According to HSE06, a vacant O site near the interface of orthorhombic-phase Hf₀.₅Zr₀.₅O₂(100) on amorphous Al₂O₃ (1.9 Å into the amorphous Al2O3 from interface 2, at a site bonded to 3 Al, Fermi level at the VBM of orthorhombic Hf0.5Zr0.5O2, against O2 molecules) (remark: one site in one model; not converged with the cell's size; not checked against measurements) has an E_form(q = +1) of 3.43 eV and an E_form(q = 0) of 6.44 eV.
According to G0W0@ωB97X-D3(BJ)//ωB97X-D3(BJ), gaseous NiCl2 (name: nickel dichloride) (remark: not checked against measurements) has an ionisation energy of occupied level 7, counted from the highest, degenerate levels grouped of 13.1 eV, an ionisation energy of occupied level 8, counted from the highest, degenerate levels grouped of 13.5 eV, an ionisation energy of occupied level 9, counted from the highest, degenerate levels grouped of 14.8 eV, an ionisation energy of occupied level 10, counted from the highest, degenerate levels grouped of 15.3 eV, an ionisation energy of occupied level 11, counted from the highest, degenerate levels grouped of 16.1 eV and an ionisation energy of occupied level 12, counted from the highest, degenerate levels grouped of 16.1 eV.
At the PBEsol level, a single F adatom on Al(110) (remark: the same calculation in r2SCAN+rVV10 missed its lab check on barriers) shows a minimum activation energy for surface diffusion by hopping of 0.182 eV and a hopping barrier in the direction with the second-lowest diffusion barrier of 0.448 eV.
According to PBE0-D3(BJ)/SMD//B3LYP-D4, the aqueous cleavage of the B-O bond of B(OH)F-OSi(OH)3 (a cluster model of borosilicate glass) by H2F3⁻ (3 further explicit waters, etchant at 1 mol/L, associative path) (remark: this method missed its lab check; rough, as its top isn't a saddle) has a ΔG‡ at 25 °C (maximum rise in G from the reactants or any prior on- or off-path minimum) of 41.5 kJ mol⁻¹ and a base-10 logarithm of the per-bond Eyring rate in s⁻¹ at 25 °C and an etchant concentration of 1 mol L⁻¹ of 5.5.
At the PBEsol on HSE06 geometries level, the N–Mg complex (NO–MgAl) in sapphire (alumina) (charge 0, spin 1, about C1 symmetry, nucleus: Al with 5 O at 1.84 to 1.97 Å and 1 N at 1.91 Å, 1.91 Å from the atom with the most spin) shows a ²⁷Al quadrupolar coupling constant of -4.76 MHz and a net spin within the atom's Voronoi cell of -0.002 electrons.
According to LDA, polar orthorhombic (Pca21) Hf₀.₅Zr₀.₅O₂ with Sc on 6.25% of the cation sites and P on 6.25% of the cation sites (stress-free, one quasi-random Hf14Zr14Sc2P2O64 cell, single domain, axis 1 the long one and 3 along the polarization as counted from fluorite) (remark: not checked against measurements; linear only in small strains) has a piezoelectric coefficient e31 of -0.48 C/m², a piezoelectric coefficient e32 of -1.35 C/m², a piezoelectric coefficient e15 of 0.19 C/m² and a piezoelectric coefficient e24 of 0.81 C/m².
At the r²SCAN with HSE06 band edges level, Ta substituting for Zn (TaZn) in MgZn₃Se₄ (magnesium zinc selenide) [P4̄3m] (an ordered alloy) shows a zero-phonon transition energy for electron capture by the q = +2 defect of 1.52 eV, a relaxation energy for electron capture in charge state +2 of 0.31 eV, an average vibrational quantum for electron capture by a centre of charge +2 of 27 meV, a lower limit of the Huang-Rhys parameter for electron capture at q = +2 of 11.6, a classical nonradiative multiphonon (NMP) barrier for electron capture in charge state +2 of 1.16 eV and an emission linewidth at 300 K for electron capture by the +2 charge state of 0.31 eV.
According to r²SCAN, zirconium nitride [Fm3̄m] (under a constant hydrostatic pressure of 4 GPa, in tension along [100], other stresses relaxed, stress and strain counted from the hydrostatic state) (remark: past the first instability in r2SCAN) has a lowest phonon frequency at 10% tensile strain (small-supercell wavevectors, translational modes excluded, negative if imaginary) of -1.79 THz and a lowest phonon frequency at 12.5% tensile strain (small-supercell wavevectors, translational modes excluded, negative if imaginary) of -6.97 THz.
At the HSE06 on r²SCAN geometries level, Si-doped InSb (F-43m, 9.0×10²⁰ cm⁻³, 6.25% of Sb sites substituted) (periodic array of neutral dopants, at the undoped r2SCAN+rVV10 lattice, no spin-orbit coupling) (remark: not checked against measurements) shows an impurity potential seen by holes 0.27 eV from EV at a crystal momentum transfer of 0.68 Å⁻¹ (rms matrix element × V_cell) of 35 eV Å³.
At the rev-vdW-DF2 level, parallel-stacked bilayer BN sliding from the Ab Bc to the Ab Ca configuration (at +2% biaxial strain, sites lettered from the bottom, anions in capitals) (remark: not checked against measurements; this method probably binds layers somewhat too strongly) shows an interlayer binding energy Eb of 19.64 meV/Å², a barrier height along the sliding path of 4.56 meV per unit cell and a barrier height per unit area along the sliding path of 0.804 meV/Å².
At the RPBE level, Pd_2/O-TiN(111) (full O layer on the next N sites) (lowest form found, unreacted with the surface) (remark: the same calculation in r2SCAN+rVV10 missed its lab check; an idealized termination) shows an island binding energy per atom with respect to well-separated adatoms (> 0 if bound) of 0.13 eV, a reaction energy for cluster(N) → cluster(N−1) + isolated adatom, all adsorbed of 0.25 eV and a cluster binding energy per atom with respect to atoms in vacuum (> 0 if bound) of 0.98 eV.
At the HSE06 + transition-state theory with r²SCAN prefactors level, H_i in a-In-Ga-Zn-O (In:Ga:Zn = 2:1:1) (171-atom sample no. 6) (remark: a learned potential made the glass; the activation energy is too high, to judge by measurements) shows a log10 of the defect diffusivity in cm²/s, charge +1, 100 °C of -17.0.
According to PBE0-D3(BJ)/SMD//B3LYP-D4 with 12 explicit outer waters, the aqueous equilibrium [TeO(OH)2(H2O)2] + C6H6O2 ⇌ [Te(C6H4O2)(OH)2(H2O)] + 2 H2O (ligand, in any protonation state: catecholate) (remark: not checked against measurements, and ωB97M-V/SMD's mean absolute error on binding constants is 2.5 log units) has a decadic logarithm of Keq at 25 °C of 0.4.
At the optB88-vdW//rev-vdW-DF2 level, Al(CH3)Cp adsorbed on Al-terminated NiAl(100) (remark: the same calculation in rev-vdW-DF2 missed its lab check; an adsorbate's ring lies on the surface, and has nearly left its metal) shows a formation energy w.r.t. Al(s) + CH₄(g) + H₂(g) of 4.05 eV.
At the optB88-vdW//rev-vdW-DF2 level, CH₂CNH on η2-CuAl(001), Al/Cu termination, axes chosen so that b < c < a (remark: the same calculation in rev-vdW-DF2 missed its lab check on binding energies) shows an adsorption Gibbs free energy ΔG_ads(T, p) at T = 200 °C and p = 10 Pa, harmonic approximation of -1.48 eV, an adsorption Gibbs free energy ΔG_ads(T, p) at T = 300 °C and p = 10 Pa, harmonic approximation of -1.19 eV and an adsorption Gibbs free energy ΔG_ads(T, p) at T = 400 °C and p = 10 Pa, harmonic approximation of -0.90 eV.
At the r²SCAN on HSE06 geometries level, Be on C's site in C [Fd-3m] (charge 0, spin 1, about Cs symmetry, nucleus: C with 4 C at 1.54 Å, 4.45 Å from the atom with the most spin, mean of 2 alike) (remark: in a test radical the isotropic part was over 25% off the all-electron value) shows an isotropic ¹³C hyperfine coupling constant of 4.56 MHz and an anisotropic ¹³C HFC A_aniso (A∥ = A_iso + 2A_aniso) of 1.44 MHz.
According to HSE06, the F–F complex (FO–FO) in α-quartz germanium dioxide (charge -1, spin 1/2, about C1 symmetry, nucleus: O with 2 Ge at 1.72 to 1.82 Å, 4.06 Å from the atom with the most spin) (remark: this charge is never the stable one) has an isotropic ¹⁷O hyperfine constant A_iso of -48.8 MHz, an A_dip(¹⁷O) (A∥ = A_iso + 2A_dip) of -12.0 MHz, an electric quadrupole interaction constant eQV_zz/h of O-17 of -6.54 MHz, an electric field gradient asymmetry parameter of 0.81, a net spin within the atom's Voronoi cell of 0.071 electrons and a Ns↑ − Ns↓ in the atom's PAW sphere of 0.006 electrons.
At the DD-PBE0 on HSE06 geometries level, Co on Ga's site in zinc-blende GaAs [F-43m] (charge -1, spin 3/2, about Td symmetry, nucleus: Ga with 4 As at 2.43 to 2.46 Å, 3.98 Å from the atom with the most spin, mean of 12 alike) (remark: the isotropic part lacks core polarization) shows an isotropic hf interaction constant a of ⁶⁹Ga of 13.6 MHz and a b(⁶⁹Ga) (axial hf term, A∥ = a + 2b) of 0.91 MHz.
At the DD-PBE0 on HSE06 geometries level, Ag substituting for Si (AgSi) in β-silicon nitride [P6₃/m] (charge -1, spin 1, about Cs symmetry, nucleus: N with 2 Si at 1.69 Å and 1 Ag at 2.03 Å, 2.03 Å from the atom with the most spin) shows a ¹⁴N isotropic hyperfine coupling constant of 24.0 MHz, a ¹⁴N anisotropic hyperfine constant b (A∥ = a + 2b) of 7.33 MHz, an e²Qq/h (¹⁴N) of -2.61 MHz and a net spin within the atom's Voronoi cell of 0.359 electrons.
At the r²SCAN level, an O atom (bonded to 1 Ga and 3 Zn; to 1 Ga and 2 Zn without the defect; 3.57 Å from the defect) at an O vacancy with one H 4.1 Å away (charge +1; as H on metal; the missing O was bonded to 2 Ga and 1 Zn; the metals nearest to the vacant site are Zn at 2.0 Å, Ga at 2.5 Å, Ga at 3.3 Å, In at 3.6 Å and In at 3.7 Å) in low-density non-crystalline InGaZnO₄ (mass density 4.75 g/cm³) (remark: not checked against measurements; a learned potential made the glass; includes a lasting rearrangement of the glass; without the cell's charged background, about 0.2 eV higher per unit of positive charge; with the core hole its sign may differ) shows an O 1s binding energy shift in the initial-state approximation, relative to the O mean in the pristine film of -0.49 eV and an initial-state ΔBE(O 1s) vs. the same atom without the defect of -0.17 eV.
At the LAK on r²SCAN geometries level, a Ga atom (with a share of the trapped electrons; neighbours O at 1.85, 1.90 and 1.94 Å; H at 1.94 Å; nearest metal Ga at 2.45 Å; 1.68 Å from the defect) at an O vacancy holding one H (charge -1; as H on metal; the missing O was bonded to 3 Ga; nearest metals Ga at 1.7 Å, Ga at 1.8 Å, Ga at 2.2 Å, Zn at 2.9 Å and Ga at 3.1 Å) in amorphous Ga-Zn mixed oxide with a molar Ga-to-Zn ratio of 2:1 (remark: such values missed their lab check; a learned potential made the glass; metals trap two of the electrons) shows a C_Q (e²qQ/h) of ⁷¹Ga of -24.5 MHz and a quadrupolar asymmetry parameter ηQ of 0.44.
At the r²SCAN+rVV10 on rev-vdW-DF2 geometries level, an ordered monolayer of the alcohol C8H18O (R-OH → RO* + H*, R = octyl, H* on a surface anion) on bare hexagonal La2O3(0001) (remark: this kind of calculation missed its lab check; at one density or more, includes a rearrangement of the surface) shows a packing density with the lowest energy per molecule among 2.99, 3.74 and 4.99 of 3.74 molecules/nm².
At the rev-vdW-DF2 level, the elementary step cyclo[CCH₂CH₂CHCHCH₂CH₂CH]* → cyclo[CCH₂CHCHCHCH₂CH₂CH]* + H* on the Al/Cu-terminated θ-CuAl₂(101) surface (remark: not checked against measurements) shows a reaction energy E_rxn, non-interacting separate adsorbates of 0.05 eV.
At the optB88-vdW//rev-vdW-DF2 level, Co(CO)₃(NO)* dissociation into Co(CO)₂(NO)* and CO* on the Co/Si-terminated CoSi₂(110) surface (remark: the same calculation in rev-vdW-DF2 missed its lab check; the barrier may be far too high, as the path may not begin at the reactant's lowest pose; it probably has a faster way to split; the saddle is mainly another motion than the bond's breaking) shows a transition-state energy referenced to the vapour-phase reactant of -1.83 eV.